Simulation summary

Within r²SCAN, the (100) surface of monoclinic Cs₂Hf₃O₆(O₂) [C2/m] is found to have a VBM depth below vacuum of 2.79 eV.
The (201̄) surface of monoclinic bismuth disulfide (BiS₂) [C2/m] was studied in r2SCAN+rVV10, where its VBM depth below vacuum equals 4.80 eV.
monoclinic LaCuO₃(302̄) [P2₁/c] was studied in r2SCAN+U, where its VBM depth below vacuum equals 5.02 eV.
Within r²SCAN, the (010) surface of CsSnBi [Cmc21] is found to have a VBM depth below vacuum of 1.25 eV.
The (010) surface of CsB2AsO6 [Pna21] was studied in r²SCAN, where its VBM depth below vacuum equals 6.32 eV.
Within r2SCAN+rVV10, orthorhombic In₂GaN₃(010) [Cmc2₁] is found to have a VBM depth below vacuum of 5.45 eV.
monoclinic Cs₃LiHfO₄(001) [P2₁/m] was studied in r²SCAN, where its VBM depth below vacuum equals 3.46 eV.
hexagonal NaTaO₂(0001) [P6₃/mmc] was studied in r²SCAN, where its VBM depth below vacuum equals 2.81 eV.